Computed values

single In adatom on a free-standing pristine GaSe monolayer (at the site where it adsorbs) was studied in r2SCAN+rVV10, where its QTAIM charge of In equals 0.53 e, its Hirshfeld magnetic moment of In equals 0.23 Bohr magnetons, its total magnetization equals 1 Bohr magnetons and its shortest In–Se interatomic distance equals 3.05 Å. Within transition-state theory on r2SCAN+rVV10, the reaction O-Ta(NtBu)(NEt2)2* + H2O → O-Ta(NtBu)(NEt2)(OH)* + HNEt2 (co-reactant's ligand exchange; following O-H* + Ta(NtBu)(NEt2)3 → O-Ta(NtBu)(NEt2)2* + HNEt2; the grafted Ta is bonded to two O of the surface) on amorphous InGaZnO₄ with a surface OH concentration of 6.9 per nm² (surface supercell of 1.16 nm²) (remark: this method missed its lab check on barriers; a higher saddle may lie on the way; one patch of a glass that a learned potential made; the reference surface relaxed to a lower form) is found to have a log10 of the rate constant in s⁻¹ from the adsorbed state at 400 °C of 7.0. Within ωB97M-V/C-PCM//B3LYP-D4, the wet-etch step in which aqueous F⁻ breaks the Ga-O bond of the Ga₂O₃ cluster model Ga(OH)₂(H₂O)-OGa(OH)₂(H₂O) (explicit solvation by 3 further H2O, 1 mol dm⁻³ etchant, mechanism in which the metal first coordinates the new ligand) (remark: this method missed its lab check; the metal has fewer neighbors than in many solids, so may react far more easily than its film; the metal may hold too few waters; ωB97M-V's barriers on metals are below measured ones; forms with a further bridge, which can be much lower, were left out) is found to have a Gibbs free energy barrier at 25 °C (largest rise from the reactants or any preceding minimum) of 24.9 kJ mol⁻¹ and a log10 of the pseudo-first-order Eyring rate constant per bond in s⁻¹ at 25 °C and 1 mol/L etchant of 8.4. The reaction N-H* + Ru(tmm)(CO)3 → N-Ru(CO)3(tmm·H)* (Ru(tmm)(CO)3 = tricarbonyl(trimethylenemethane)ruthenium) at a full inhibitor layer of pivalic acid (bound by tBuCOOH + NH2* → C5H9O2* + NH3; 3.4 per nm²), less one molecule per cell, on non-crystalline Si₃N₄ with 4.3 surface NH₂ and 4.3 surface NH per square nanometer (cell footprint 1.16 nm², gas pressure set to 10 Pa) was studied in transition-state theory on rev-vdW-DF2//r2SCAN+rVV10 (remark: not checked against measurements; from a constrained structure, not a true saddle; its edge-sharing tetrahedra may be unusually reactive; one patch of a glass that a learned potential made; the product can fall back, so it assumes a further step that takes 1 s; the slab has a lower form; with estimated vibrations), where its base-10 logarithm of the per-site net rate in s⁻¹ at 150 °C, assuming no competing reactions equals -30.3, its base-10 logarithm of the per-site net rate in s⁻¹ at 250 °C, assuming no competing reactions equals -27.1 and its base-10 logarithm of the per-site net rate in s⁻¹ at 350 °C, assuming no competing reactions equals -24.9. hexagonal intermetallic YMgZn in P6̄2m (r2SCAN-optimized geometry) was studied in r2SCAN+SOC + Boltzmann transport with a constant mean free path (remark: not checked against measurements), where its orbital magnetoresistance with the field perpendicular to the current (three-axis average, field × mean free path = 100 T nm) equals 2.7 %, its orbital magnetoresistance with the field perpendicular to the current (three-axis average, field × mean free path = 1000 T nm) equals 59 %, its longitudinal orbital MR ratio [ρ(B) − ρ(0)]/ρ(0) at Bℓ = 100 T nm, three-axis mean equals 1.3 % and its longitudinal orbital MR ratio [ρ(B) − ρ(0)]/ρ(0) at Bℓ = 1000 T nm, three-axis mean equals 26 %. polar orthorhombic (Pca21) ZrO₂ with 12.5% Ce on the cation sites, the dopants filling adjacent cation planes in turn, normal to the b axis (stress-free conditions, Zr₂₈Ce₄O₆₄ computational cell, concerted polarization reversal of the whole cell via the tetragonal state) was studied in r2SCAN+rVV10, where its V‡ per cation site equals 34.83 Å3 and its theoretical bandgap (at the transition state) equals 2.50 eV. cluster of 2 Ni atoms on freestanding single-layer MoS₂ with one S vacancy per 16 top-layer S sites (no reaction with the surface) was studied in HSE06+D3(BJ)//r2SCAN+rVV10 (remark: the same calculation in r2SCAN+rVV10 missed its lab check; only one of the forms has an atom in the vacancy), where its energy of the heaped or upright form less the flat-lying form equals 2.04 eV. Within PBEsol ΔSCF on r2SCAN+rVV10 geometries, a Si atom (in C3H9Si; bonded to 3 C, and to O of the surface) of reacted SiMe3Cl (split into C3H9Si (on O) and Cl (with no bond to the surface)) on amorphous Al2O3 with 7.2 OH per nm² (coverage 0.90 per nm²) (remark: its lab check passed, but had no case like this; one small patch, and a learned potential made the glass; the surface is metastable, as it has a lower form; other products may be lower) is found to have a Si 2p3/2 core-level binding energy (CLBE, from the surface's pre-adsorption vacuum level, aligned to one measured peak) of 105.62 eV. AlN:Ca,Hf (16.7 and 16.7 cat%, respectively), layered hexagonal structure with the layers fixed flat (fully relaxed, single Al₃₂Ca₈Hf₈N₄₈ SQS) was studied in PBEsol (remark: not checked against measurements), where its total energy difference with respect to the wurtzite phase equals 118.4 meV per formula unit. Within RPBE + dilute-defect thermodynamics, a Zr monovacancy in cubic zirconium trialuminide in Pm3̄m (remark: not checked against measurements) is found to have an effective defect formation energy in the stoichiometric compound at low temperature of 0.51 eV. Within HSE06, Si on Hf's site in monoclinic HfO2 in P21/c (in its lowest form at each charge) (remark: the supercell may bias an open shell's anisotropy; not checked against measurements) is found to have a lowest of the three principal elastic dipole components, charge +1, Fermi level pinned to the VBM (positive = lattice dilation) of -13.4 eV, an intermediate principal component of the defect elastic dipole in charge state +1, Fermi energy at the valence-band maximum, positive for a defect that expands the host of -5.6 eV and a highest principal component of the elastic dipole tensor, P_max (charge state +1, Fermi level at the valence band maximum, positive for expansion of the host) of 2.1 eV. Within optB88-vdW//rev-vdW-DF2, dissociation of adsorbed AlH₂(N(CH₃)₂) into adsorbed AlH(N(CH₃)₂) and an adsorbed H atom on the (110) surface of Mo (remark: this method puts whole depositions too far uphill; a bond is so stretched that an adsorbate may be little more than its pieces) is found to have an energy change of the surface reaction, each species adsorbed on its own of -0.18 eV.